Simulation summary

Ir4As4Te3Se (space group #146)
functional: vdW-DF2
formation energy referenced to the P213 phases of IrAsTe and IrAsSe: 14.36 meV atom⁻¹